Computed values

r2SCAN+D3(BJ) gives C18H14N2S4 (P21/c, monoclinic) a shortest S–X distance (X in the first shell) of 1.720 Å and a maximum first-shell S–neighbour separation r_max of 1.742 Å. r2SCAN+D3(BJ) gives PtTa2S4Se2 (C2/m, monoclinic) a shortest S–X distance (X in the first shell) of 2.324 Å and a maximum first-shell S–neighbour separation r_max of 2.598 Å. HSE06 predicts that CsNaZnS2 (C2/c, monoclinic) has a shortest S–X distance (X in the first shell) of 2.371 Å and a maximum first-shell S–neighbour separation r_max of 2.417 Å. r2SCAN gives VFe5S8 (Pm, monoclinic) a shortest S–X distance (X in the first shell) of 2.123 Å and a maximum first-shell S–neighbour separation r_max of 2.409 Å. HSE06+D3 predicts that ZrSn2S4Se2 (C2/m, monoclinic) has a shortest S–X distance (X in the first shell) of 2.561 Å and a maximum first-shell S–neighbour separation r_max of 2.595 Å. HSE06+D3 predicts that S (P21/c) has a shortest S–X distance (X in the first shell) of 2.031 Å and a maximum first-shell S–neighbour separation r_max of 2.051 Å. HSE06 predicts that KAuCdS2 (P2/c, monoclinic) (+1% uniaxial strain along [100]) (remark: doubtful: two programs disagree under PBEsol) has a shortest S–X distance (X in the first shell) of 2.309 Å. HSE06 gives SnBi4S7 (Cm, monoclinic) a shortest S–X distance (X in the first shell) of 2.610 Å and a maximum first-shell S–neighbour separation r_max of 3.073 Å.